According to DFT-r2SCAN, a Ga atom (bonded to 5 O; 3.54 Å from the defect) at an O vacancy holding one H (charge +1; as H on metal; the missing O was bonded to 1 In, 2 Ga and 1 Zn; nearest metals Ga at 2.0 Å, Zn at 2.1 Å, In at 2.3 Å, Ga at 2.4 Å and Ga at 3.4 Å) in amorphous In-Ga-Zn oxide (In:Ga:Zn = 2:3:1) (remark: such values missed their lab check; a learned potential made the glass; includes a lasting rearrangement of the glass) has a quadrupole coupling C_Q of ⁷¹Ga of -7.1 MHz and a field-gradient asymmetry η of 0.66.
At the DFT-r2SCAN level, a Ga atom (bonded to 4 O; to 5 O without the defect; 3.48 Å from the defect) at an O vacancy holding two H (charge +2; as one H on metal and a hydroxyl; the missing O was bonded to 2 Ga and 2 Zn; nearest metals Ga at 1.7 Å, Ga at 2.3 Å, Zn at 2.4 Å, Zn at 2.5 Å and Ga at 3.5 Å) in amorphous Ga-Zn oxide (Ga:Zn = 2:1) (remark: such values missed their lab check; a learned potential made the glass) shows a quadrupole coupling C_Q of ⁷¹Ga of 19.2 MHz and a field-gradient asymmetry η of 0.72.
According to LAK on r²SCAN geometries, a Ga atom (bonded to 5 O; to 4 O without the defect; 3.07 Å from the defect) at interstitial H (charge +1; as a hydroxyl; nearest metals Ga at 2.4 Å, Ga at 2.5 Å, Ga at 2.6 Å, Ga at 2.8 Å and Ga at 3.1 Å) in amorphous indium gallium oxide with an atomic In:Ga ratio of 1:5 (remark: such values missed their lab check; a learned potential made the glass; includes a lasting rearrangement of the glass) has a quadrupole coupling C_Q of ⁷¹Ga of -11.4 MHz.
At the HSE06 on r²SCAN geometries level, a Ga atom (bonded to 4 O at 1.79 to 1.89 Å) in amorphous In-Ga-Zn oxide (In:Ga:Zn = 1:4:1) (defect-free, quenched sample 5) (remark: such values missed their lab check; a learned potential made the glass) shows a quadrupole coupling C_Q of ⁷¹Ga of 16.4 MHz.
At the DFT-r2SCAN level, a Ga atom (bonded to 4 O at 1.80 to 1.90 Å) in amorphous gallium zinc oxide with an atomic Ga:Zn ratio of 5:1 (quenched structure 8, no defects) (remark: such values missed their lab check; a learned potential made the glass) shows a quadrupole coupling C_Q of ⁷¹Ga of -12.3 MHz and a field-gradient asymmetry η of 0.69.
At the DFT-r2SCAN level, a Ga atom (bonded to 5 O at 1.84 to 2.15 Å) in glassy Ga$_{2}$O$_{3}$ (quenched structure 6, no defects) (remark: such values missed their lab check; a learned potential made the glass) shows a quadrupole coupling C_Q of ⁷¹Ga of -20.7 MHz and a field-gradient asymmetry η of 0.56.
According to HSE06 on r²SCAN geometries, a Ga atom (bonded to 4 O at 1.81 to 1.89 Å) in amorphous In-Ga-Zn oxide (In:Ga:Zn = 1:2:1) (defect-free, quenched sample 7) (remark: such values missed their lab check; a learned potential made the glass) has a quadrupole coupling C_Q of ⁷¹Ga of 20.2 MHz.
At the LAK on r²SCAN geometries level, a Ga atom (bonded to 4 O; 3.25 Å from the defect) at an O vacancy (charge +2; the missing O was bonded to 1 In and 2 Ga; nearest metals Ga at 2.0 Å, Ga at 2.1 Å, In at 2.2 Å, Ga at 3.3 Å and Ga at 3.5 Å) in amorphous In-Ga oxide (In:Ga = 1:2) (remark: such values missed their lab check; a learned potential made the glass) shows a quadrupole coupling C_Q of ⁷¹Ga of 15.8 MHz.
At the LAK on r²SCAN geometries level, a Ga atom (bonded to 4 O; 2.73 Å from the defect) at interstitial H (charge +1; as a hydroxyl; nearest metals Ga at 2.4 Å, In at 2.6 Å, Ga at 2.7 Å, Ga at 2.7 Å and In at 3.2 Å) in amorphous In-Ga-Zn oxide (In:Ga:Zn = 3:2:1) (remark: such values missed their lab check; a learned potential made the glass) shows a quadrupole coupling C_Q of ⁷¹Ga of -27.1 MHz.
According to DFT-r2SCAN, a Ga atom (bonded to 5 O; 3.80 Å from the defect) at an O vacancy (charge +2; the missing O was bonded to 1 In and 2 Ga; nearest metals Ga at 1.8 Å, Ga at 2.3 Å, In at 2.5 Å, In at 3.1 Å and In at 3.4 Å) in amorphous indium gallium oxide with an atomic In:Ga ratio of 1:1 (remark: such values missed their lab check; a learned potential made the glass) has a quadrupole coupling C_Q of ⁷¹Ga of 13.0 MHz and a field-gradient asymmetry η of 0.59.
At the DFT-r2SCAN level, a Ga atom (bonded to 4 O at 1.84 to 1.92 Å) in amorphous Ga-Zn oxide (Ga:Zn = 1:1) (defect-free, quenched sample 3) (remark: such values missed their lab check; a learned potential made the glass) shows a quadrupole coupling C_Q of ⁷¹Ga of 13.1 MHz and a field-gradient asymmetry η of 0.32.